{"formula": "LuPS4", "sg": "#14", "xc": "r2SCAN+rVV10", "in-plane electron effective mass [m0]": 0.87, "density of states effective mass for electrons [m0]": 1.0, "electron effective density of states (Nc) at room temperature [cm⁻³]": 2.6e+19, "energy separation between the two lowest conduction bands [eV]": 0.19, "mh [m0]": 1.6, "in-plane effective mass of holes [m0]": 1.2}
{"formula": "KIF", "sg": "#139", "xc": "r2SCAN+rVV10", "ab-plane hole mass [m0]": 0.64}